{"formula": "*CHNH → *HCN + *H over Mo(111)", "xc": "RPBE//rev-vdW-DF2", "remark": "not checked against measurements", "reaction energy (each species adsorbed separately) [eV]": -0.65}
{"formula": "the reaction cyclo[C(CH2CH3)(O)CHCHCHCH]* → (EtCp)* + O* on Ru(0001)", "xc": "r2SCAN+rVV10//rev-vdW-DF2", "remark": "not checked against measurements", "reaction energy (each species adsorbed separately) [eV]": -1.65}